Calculated properties

We ran scalar-relativistic MP2 on an isolated neutral S–Mn atom pair (lowest electronic state found, head-on collision, by centre-of-mass energy) (remark: not checked against measurements) and found that its internuclear separation at closest approach for E = 1 eV is 1.614 Å, its internuclear separation at closest approach for E = 3 eV is 1.536 Å, its internuclear separation at closest approach for E = 10 eV is 1.363 Å, its internuclear separation at closest approach for E = 30 eV is 1.148 Å, its internuclear separation at closest approach for E = 100 eV is 0.893 Å and its internuclear separation at closest approach for E = 300 eV is 0.690 Å.